First-principles data

Within rev-vdW-DF2, AuCl3 [P21/c, #14] ((001) biaxial strain, ε = -0.5%) is found to have a hole mass (harmonic mean over directions) of 1.774 m_e, an energy relative to the unstrained cell of 0.155 meV/atom and a mean in-plane stress, positive in tension of -0.075 GPa.
SrGeF [R-3m] was studied in PBEsol, where its hole mass (harmonic mean over directions) equals 0.970 m_e, its shear modulus (Hill average) equals 36.25 GPa, its Young's modulus (Hill average) equals 90.40 GPa, its elastic constant C11 equals 112.4 GPa and its elastic constant C12 equals 41.43 GPa.
Within r2SCAN, InGa4N5 [Cm, #8] (at p = 1.5 GPa) is found to have a hole mass (harmonic mean over directions) of 0.363 m_e.
GaAl2Se3 [C2/m, #12] was studied in rev-vdW-DF2, where its hole mass (harmonic mean over directions) equals 0.629 m_e.
C32H30O8S2 [P-1, #2] was studied in HISS (remark: doubtful: the k-points may have missed a band edge, or a crossing of bands), where its hole mass (harmonic mean over directions) equals 5.580 m_e.
Mg2PAs3 [Cmc21] was studied in GAM (remark: doubtful), where its hole mass (harmonic mean over directions) equals 0.597 m_e.
CaCu2GeS4 [I-42m, #121] was studied in PBEsol, where its hole mass (harmonic mean over directions) equals 0.802 m_e and its median energy of the optical transitions equals 4.543 eV.
Within PBEsol+D3(BJ), ilmenite-type CaSnO3 ((0001) biaxial strain, ε = -4.5%) is found to have a hole mass (harmonic mean over directions) of 2.237 m_e.
Ga2SeS [P2/m, #10] (uniaxial strain ε = -1% along [010]) was studied in PBEsol, where its hole mass (harmonic mean over directions) equals 0.553 m_e, its energy relative to the unstrained cell equals 0.607 meV/atom and its uniaxial stress, positive in tension equals -0.862 GPa.
PbSb2O6 [P-31m, #162] (at p = 7.5 GPa) was studied in WC, where its hole mass (harmonic mean over directions) equals 0.695 m_e.
cubic perovskite KMnCl3 was studied in PBEsol, where its hole mass (harmonic mean over directions) equals 0.996 m_e and its largest spin moment on one atom equals 4.274 μB. When KMnCl3 (α, Pnma) is measured, the ordered moment is 4.6 μB (for Mn).
Within r2SCAN+D4, Mg4CdZnS6 [P2/m, #10] (at p = 2 GPa) is found to have a hole mass (harmonic mean over directions) of 0.766 m_e.
AgScSe2 [P3m1, #156] (with the lattice vectors of AgAlSe2) was studied in MVS, where its hole mass (harmonic mean over directions) equals 0.338 m_e.
NbSeSH [R3m, #160] was studied in r2SCAN+D3(BJ), where its hole mass (harmonic mean over directions) equals 0.877 m_e.
rocksaline MgWN2 ((0001) biaxial strain, ε = +2%) was studied in r2SCAN, where its hole mass (harmonic mean over directions) equals 0.359 m_e, its energy relative to the unstrained cell equals 17.55 meV/atom and its mean in-plane stress, positive in tension equals 14.19 GPa.
RbLiTeBr4Cl2 [C2, #5] (with the lattice vectors of CsLiTeBr4Cl2) was studied in vdW-DF-cx (remark: doubtful), where its hole mass (harmonic mean over directions) equals 6.592 m_e.
Within r2SCAN, Ba4Zr3Se10 [I4/mmm, #139] is found to have a hole mass (harmonic mean over directions) of 0.674 m_e.
Within LAK, Pd2PtHg2O8 [C2/m] is found to have a hole mass (harmonic mean over directions) of 2.727 m_e.
Within optPBE-vdW, AgY3As2Te2 [P-4m2, #115] is found to have a hole mass (harmonic mean over directions) of 0.880 m_e.
Within vdW-DF2, La3AgO6 [P2/m, #10] is found to have a hole mass (harmonic mean over directions) of 2.955 m_e.
Within PBEsol, CaIn2S4 [I422, #97] is found to have a hole mass (harmonic mean over directions) of 0.714 m_e.
CsNaBr2 [P4/nmm, #129] ((001) biaxial strain, ε = -1.5%) was studied in mTASK (remark: doubtful), where its hole mass (harmonic mean over directions) equals 1.445 m_e.
Within r2SCAN+rVV10, Sr3SiH2 [Cmcm, #63] is found to have a hole mass (harmonic mean over directions) of 0.867 m_e.
Within r2SCAN-L, CaPbCl4 [C2/m, #12] (remark: doubtful) is found to have a hole mass (harmonic mean over directions) of 1.031 m_e.